Computed values

Q: What does rMS-RPBEl give for the (100) surface of MgHf2Ni2 (P4/mbm) (10.8 Å film)?
A: The mean density of states in a window of roughly ±0.2 eV centred on EF is 0.798 states/eV per atom.